DFT results

amorphous indium gallium oxide with an atomic In:Ga ratio of 1:2, O atom (neighbours Ga at 1.89 Å (which has 5 O), Ga at 1.91 Å (5 O), In at 2.11 Å (5 O)), quenched sample no. 5, free of defects, convolved with a 1 eV broadening function, energies calibrated on the observed peak of ZnO
functional: r2SCAN with a full core hole
remark: not checked against measurements; a learned potential made the glass
O K-edge σ_abs at peak 1 of 2: 0.96 Mb
O K-edge XAS intensity at the top of peak 2 of 2 (as a cross section): 0.86 Mb

cubic Mo (Im-3m), (100) cleavage through a layer of interstitial C, 1 C per 4 primitive in-plane unit cells (planar density 2.52 × 10¹⁴ cm⁻²), electrically neutral cell, cleaved between layers initially 1.58 Å apart, C on the relaxed fracture surface
functional: r²SCAN
remark: r2SCAN probably overstates the clean faces' magnetism
E_vac − E_F (of the face with C): 4.06 eV

dissociation of adsorbed IrF6 into adsorbed IrF5 and F on Ir(100)
functional: rev-vdW-DF2
stretched Ir-F bond length in the TS geometry (bond breaking): 2.50 Å
magnitude of the imaginary frequency at the transition state in the rigid-slab approximation: 138 1/cm
net Bader charge of the adsorbate at the transition state: -1.35 e
E_ZPE(TS) − E_ZPE(IS): -0.01 eV

antipolar orthorhombic (Pbca) ZrO2 co-doped with 3.12 cat.% Ba and 3.12 cat.% Mo, 0 GPa, Zr30BaMoO64 quasirandom supercell, single configuration
functional: r2SCAN+rVV10
remark: not checked against measurements
smallest pseudocubic lattice constant: 5.051 Å
intermediate edge length of the pseudocubic cell: 5.104 Å
length of the longest pseudocubic cell edge: 5.274 Å

ordered Hf0.5Zr0.5O2 (Pc), lanthanum–tungsten defect pair (LaZr–WHf), polar orthorhombic phase, Hf and Zr in alternate (001) planes, charge -2, spin 3/2, about C1 symmetry, nucleus: Zr with 7 O at 2.05 to 2.22 Å, 3.48 Å from the atom with the most spin
functional: PBEsol on HSE06 geometries
remark: hardly checked against measurements for such a metal; the isotropic part is numerically unsure by about 3 MHz; the isotropic part lacks core polarization
⁹¹Zr Fermi contact term A_iso: -6.05 MHz

a 5-atom Mn cluster on β-Si3N4(10-10) with 4.5 NH2 and 4.5 NH per nm², unreacted with the surface
functional: PBEsol
remark: the same calculation in r2SCAN+rVV10 missed its lab check; the flat form isn't level
energy of the non-flat (heaped or upright) geometry referenced to the flat-lying geometry: -0.99 eV

the aqueous conversion of [Mn(H3SiO4)2(H2O)4] (octahedral, sextet, ligand bound by 2 O, protonated at O ×6) to [Mn(H3SiO4)2(H2O)3] (trigonal bipyramidal, sextet, ligand bound by 2 O, protonated at O ×6), balanced by liquid water; ligand, in any protonation state: silicate
functional: r2SCAN-D4/SMD//B3LYP-D4 with no outer waters
remark: not checked against measurements
standard Gibbs energy difference (products − reactants) at 25 °C: 1.8 kJ mol⁻¹

cubic Cu (Fm-3m), randomly distributed substitutional Ga on Cu sites, c = 12.0/100 per lattice site
functional: PBEsol
typical d_NN(Ga–Ga): 2.73 Å
typical nearest-neighbor distance from Ga to Cu: 2.50 Å
typical d_NN(Cu–Cu): 2.51 Å

Bi-for-Mo substitution in a freestanding 2H-phase MoSe2 monolayer
functional: HSE06
remark: such sites, shapes and spins missed their lab check
d(Bi–Se) to the nearest neighbour at q = +1: 2.76 Å
Bi Bader charge, charge state +1: 1.12 e
total spin magnetization for charge state 0: 1 Bohr magnetons
d(Bi–Se) to the nearest neighbour at q = 0: 2.74 Å
Bi Bader charge, charge state 0: 1.13 e
d(Bi–Se) to the nearest neighbour at q = -1: 2.76 Å

LaF3 (0001), ligand transfer F* + AlCl(CH3)2 → CH3* + AlFCl(CH3), which hands CH3 to a top La atom (originally bonded to 9 F; already with 1 CH3 in place of as many F), surface area of 1.33 nm² per cell
functional: RPBE//r2SCAN+rVV10
remark: r2SCAN+rVV10 missed its lab check on barriers; a higher saddle may lie on the way; a lower path may exist
activation energy from the adsorbed state: 2.14 eV
transition state energy with respect to the separated reactants: 1.61 eV
reverse activation barrier relative to the adsorbed products: 0.66 eV

CH3O-precovered (8.6 nm⁻²), Al-terminated Al3Ta(110) with adsorbed CH3, in-plane cell area 1.4 nm²
functional: rev-vdW-DF2
remark: the surface itself rearranges; the layer rearranges into a higher form than its reference, and a lower one may exist; the layer has a lower arrangement that the search missed
net charge of the adsorbed species by Bader analysis: -0.76 e
ΔWF on adsorption: -0.20 eV
highest unscaled harmonic adsorbate frequency ω_max: 3029 1/cm

layered hexagonal (held flat) ZnO with Be on 8.33% of the cation sites, clamped to the wurtzite phase's (0001) plane at -2% biaxial strain, one quasi-random Zn44Be4O48 cell
functional: r2SCAN+rVV10
remark: the same calculation in HSE06 missed its lab check
theoretical electronic band gap (counting any defect levels): 1.52 eV

Rh(CH3C(O)CHC(CH2)O)(CO)2* → Rh(CO)2* + CH3C(O)CHC(CH2)O* on Rh(100)
functional: harmonic transition-state theory on r2SCAN+rVV10//rev-vdW-DF2
remark: the same calculation in rev-vdW-DF2 missed its lab check on barriers
log10 of the forward rate constant in s⁻¹ at 200 °C: 8.5
log10 of the forward rate constant in s⁻¹ at 300 °C: 9.3
log10 of the forward rate constant in s⁻¹ at 400 °C: 9.9
log₁₀(k_−1/s⁻¹), reverse step, per site with θ = 1 for each reacting adsorbate, T = 300 °C: 8.4

ZrSiO4 (I41/amd), vacancy of O next to a vacancy of O, charge -3, spin 1/2, about C1 symmetry, nucleus: Si with 4 O at 1.59 to 1.64 Å, 3.21 Å from the atom with the most spin
functional: PBEsol on HSE06 geometries
∫(ρ↑ − ρ↓) dV over the atom's Voronoi cell: 0.006 electrons

OH adsorbed on bare Re(0001), coverage 0.95 per nm², intact
functional: r2SCAN+rVV10
net charge of the adsorbed species by Bader partitioning: -0.60 e
adsorbate-induced work-function shift, Δφ: -0.49 eV
size of the Hirshfeld-partitioned spin moment on the adsorbed species: 0.00 Bohr magnetons

aqueous-phase Si–N bond cleavage by H2O in the silicon nitride model cluster Si(NH2)2(OH)-NHSiH3, associative reaction in pure water with 2 more waters included explicitly
functional: LC-ωPBE-D3(BJ)/SMD//B3LYP-D4
remark: this method missed its lab check
Gibbs free energy of the fourth transition state (Si-N bond cleavage) relative to the separated reactants at 25 °C: 35.3 kJ mol⁻¹
free energy of the product complex with respect to the isolated reactants at 25 °C: -31.3 kJ mol⁻¹

amorphous In-Ga-Zn-O (In:Ga:Zn = 5:1:6), In atom (bonded to 5 O; to 6 O without the defect; 2.69 Å from the defect) at an O vacancy holding two H (charge +2; as one H on metal and a hydroxyl; the missing O was bonded to 2 In and 1 Ga; nearest metals Ga at 1.8 Å, In at 2.3 Å, In at 2.4 Å, Zn at 3.4 Å and Zn at 3.7 Å)
functional: r²SCAN
remark: not checked against measurements; a learned potential made the glass; without the cell's charged background, about 0.2 eV higher per unit of positive charge; with the core hole its sign may differ
In 1s BE shift (initial state only) vs. mean In BE of the defect-free film: -0.17 eV
initial-state ΔBE(In 1s) vs. the same atom without the defect: -0.32 eV

rutile GeO2, titanium atom occupying a germanium lattice site (TiGe)
functional: DD-RSH-CAM
remark: not converged with the cell's size; this method missed its lab check on levels
photoluminescence linewidth at 300 K for recombination of a conduction-band electron with the defect in charge state +1: 0.79 eV

Ni(111) (clean surface), ordered monolayer of the carboxylic acid C9H18O2 (R-COOH → RCOO* + ½ H2, R = octyl), 5.5 molecules per square nanometre, with 2 in the computational cell
functional: rev-vdW-DF2
remark: this kind of calculation missed its lab check; such changes were mostly too negative
ΔΦ: -1.55 eV

o-HfO2 (Pca21), carbon–tantalum defect pair (CO–TaHf), charge 0, spin 1/2, on the O site with 3 Hf at a mean 2.10 Å, about C1 symmetry, nucleus: O with 3 Hf at 2.03 to 2.13 Å, 2.91 Å from the atom with the most spin
functional: HSE06
remark: this charge is never the stable one; the electron may be partly the host's own
¹⁷O isotropic hyperfine coupling constant: -8.78 MHz
uniaxial hyperfine constant b of the oxygen-17 nucleus (A∥ = a + 2b): -2.74 MHz
¹⁷O C_Q: 1.80 MHz
nuclear quadrupole coupling asymmetry η: 0.75
∫(ρ↑ − ρ↓) dV over the atom's Voronoi cell: 0.017 electrons
net s-electron spin within the atom's projector augmented-wave sphere: 0.001 electrons

wurtzite AlN with 16.7% Zn and 16.7% Hf on the cation sublattice, (0001) film under +1% biaxial strain, one quasirandom Al32Zn8Hf8N48 supercell, lowest of the unconstrained polarization-reversal paths found, 48 f.u. reversed
functional: r²SCAN
remark: not checked against measurements
ferroelectric switching barrier: 69.0 meV per formula unit

amorphous gallium zinc oxide with an atomic Ga:Zn ratio of 5:1, Ga atom (bonded to 4 O; 3.92 Å from the defect) at an O vacancy with one H 3.9 Å away (charge +1; as H on metal; the missing O was bonded to 3 Ga; the metals nearest to the vacant site are Ga at 1.8 Å, Ga at 2.1 Å, Ga at 2.4 Å, Ga at 2.9 Å and Ga at 3.2 Å)
functional: r²SCAN
remark: such values missed their lab check; a learned potential made the glass
C_Q (e²qQ/h) of ⁷¹Ga: -19.8 MHz
asymmetry parameter of the nuclear quadrupole interaction: 0.30

the reaction NH3* → NH2* + H* on Ru(0001) precovered with 11.8 F per nm², 1.02 nm² cell
functional: harmonic transition-state theory on optB88-vdW//rev-vdW-DF2
remark: the same calculation in rev-vdW-DF2 missed its lab check on clean surfaces' barriers; the barrier may be too high, as the path starts above the reactants' lowest state
log10 of the forward rate constant in s⁻¹ at 200 °C: -13.8
log10 of the forward rate constant in s⁻¹ at 300 °C: -9.2
log10 of the forward rate constant in s⁻¹ at 400 °C: -6.0
log₁₀(k_−1/s⁻¹), reverse step, per site with θ = 1 for each reacting adsorbate, T = 300 °C: 6.1
log10 of the reactive sticking coefficient at 300 °C, neglecting site blocking by the layer: -7.7

a single Ni adatom on Pt(100)
functional: RPBE
remark: the same calculation in r2SCAN+rVV10 missed its lab check on barriers
adatom migration barrier for hopping in the most favourable direction: 0.902 eV
activation energy for adatom exchange with a surface atom: 0.514 eV

p(2×2) asymmetric-dimer reconstruction of clean Ge(100), surface Ge atom (bonded to 3 Ge, and to Al of the adsorbate; 0.3 Å below the adsorbate-free surface's top heavy atom) beside reacted AlEt3 (split into C4H10Al (on Ge) and C2H5 (on Ge)), adsorption density 0.78 nm⁻²
functional: HSE06 ΔSCF on r2SCAN+rVV10 geometries
remark: its lab check passed, but had no case like this; a 3p hole stands in for the 3d one; other products may be lower
E_B(Ge 3d5/2) (adsorbate-free surface E_vac = 0, calibrated to one experimental line): 33.64 eV
ΔBE(Ge 3d5/2) vs. the substrate peak: -0.18 eV

amorphous InGaZnO4 loaded with 7.7 nm⁻² HF, starting from the bare surface, recoil ejection of H2O from the surface, one run with H2O recoiling as a unit at an initial 1.765 eV along the outward normal, bound to the surface by 1 O–Zn bond, its O starting 0.65 Å below the uppermost atom, 1.16 nm² supercell at 0 K
functional: r2SCAN molecular dynamics
remark: may be off, as the trajectory didn't conserve energy well; a learned potential made the glass
force on H2O at 133.3 fs (positive back toward the surface): 0.07 eV/Å
force on H2O at 158.8 fs (positive back toward the surface): 0.03 eV/Å

bixbyite In2O3 (Ia-3), Sn on In's site next to Zn on In's site, charge +1, spin 1/2, on the In site with 6 O at a mean 2.19 Å and the In site with 6 O at a mean 2.19 Å, about C1 symmetry, nucleus: In with 6 O at 2.12 to 2.26 Å, 2.26 Å from the atom with the most spin
functional: PBEsol on HSE06 geometries
remark: a lower, rearranged state exists
C_Q(¹¹⁵In): 139 MHz
∫(ρ↑ − ρ↓) dV over the atom's Voronoi cell: -0.005 electrons

Hf0.25Zr0.75O2 (polar orthorhombic Pca2₁) doped with Ba on 3.12% of the cation sublattice and charge-balanced by vacancies on 1.56% of O sites, 0 GPa, Zr24Hf7BaO63 quasirandom supercell, single configuration
functional: HSE06
remark: not checked against measurements
lattice constant a: 5.284 Å
lattice parameter b: 5.056 Å
unit-cell parameter c: 5.106 Å

monoclinic ZrO2, carbon in an interstitial position (C(i)), N↑ − N↓ equivalent to 1 μB at q = -3 and 0 μB at q = -4, higher-lying local minimum at q = -4
functional: HISS
remark: one charge is never the lowest (negative U); the same atoms are lower as another defect; this method missed its lab check
trap level E_t − E_v (−3/−4): 5.00 eV
trap depth E_c − E_t (−3/−4): 1.13 eV

wurtzite GaN (P63mc), In on Ga's site next to Si on Ga's site, charge +1, C1 symmetry, atom: the defect's Si, with 4 N as neighbours
functional: r²SCAN
ω_E (stiffest axis, all other atoms clamped): 556 1/cm
ν̃_E (intermediate-stiffness axis, all other atoms fixed): 545 1/cm
ν̃_E (softest axis, all other atoms fixed): 526 1/cm

hexagonal Al3Ir (P63/mmc), oxygen–vacancy defect pair (O(i)–v(Al)), Al(2b) vacancy
functional: RPBE + defect scattering theory
remark: not checked against measurements; the lattice has imaginary phonons in one or more functionals; may not be converged with the cell's size; less reliable, as a host atom has left its site; may depend on the cell's size
direction-averaged residual resistivity per atomic percent in the dilute limit: 33.2 μΩ cm per at.%

Si2Cl6 adsorbed on the Cp-precovered, Co/Si-terminated CoSi(100) surface (1.9 Cp/nm²), in-plane cell area 1.56 nm²
functional: r2SCAN+rVV10//rev-vdW-DF2
remark: the same calculation in rev-vdW-DF2 missed its lab check on clean surfaces; the slab's lower magnetic state isn't used
chemisorption or physisorption energy (negative if bound): -1.98 eV